{"compound": "Ni3InN", "space_group": "Pm-3m", "system": "(100) slab, sites: 1", "method": "RPA, on RPBE's structures", "RPA adsorption energy of CO [eV]": -1.33}